| compound | system | functional | remark | defect-induced O 1s BE shift in the initial-state approximation (one atom, 3.3 Å from the defect center) [eV] |
|---|---|---|---|---|
| SiO2/4H-SiC (polar faces) | Si dangling bond (backed by three C) with N in place of the Si (charge +1; spin moment 1 μB; 1.2 Å into the 4H-SiC from the interface at the Si face (0001) of 4H-SiC; nearest its centre are N at 0.0 Å, C at 1.5 Å and C at 1.5 Å) in a stack | PBEsol on HSE06 geometries | atoms' shifts narrowly missed their lab check; one small model of the interface | 0.39 |